DFT results

We ran r2SCAN meta-GGA on AuRhSr<sub>4</sub> (P4/mmm) and found that its ε″ (interband, 3 eV) is 3.4 and its ε″ (interband, 5 eV) is 3.9.